DFT results

Crystal; Space group; Case; Functional; Remark; E_form [eV]
Co3CuAl2; P4mm; neutral Al vacancy (next to 4 Al, 9 Co and 1 Cu), 24-atom cell, from the pure elements; DFT-HSE06; doubtful: it includes the strain energy of another functional's geometry; 0.8